DFT results

Crystal  Symmetry  System  Method  c-axis lattice parameter [Å]  Density ρ [g/cm3]  ⟨dNN⟩ [Å]  Shortest bond length from Ca to its first coordination sphere [Å]  Longest Ca bond length in the first coordination shell [Å]  Perpendicular strain ε⊥ along the (112̄0) normal [%]
SrCaO2  R-3m  -3% biaxial strain in the (11-20) plane  DFT-r2SCAN  16.81  4.440  2.392  2.363  2.444  2.069